- B2 UAs: DFT (r2SCAN) (remark: doubtful) bulk modulus 104 GPa [experimental value: bulk modulus = 121.6 GPa (8-coordinate, high-pressure phase)]
- Ga2In4P3As3 (P-4m2): PET-MAD-S 1.6 (machine-learned potential) bulk modulus 63 GPa